Computed values

With PBE0@PBE, we obtain for a (110)-oriented chalcopyrite GaAgS2 surface [I-42d] (d_slab = 10.0 Å) a computed Eg (direct) of 3.592 eV. In experiments on bulk GaAgS2 (I-42d), the band gap is 2.56 eV.
With DFT (LDA), we obtain for a nanosheet of GeSb2Se2Te2 [R3m] (number of layers: 1) a computed Eg (direct) of 0.345 eV.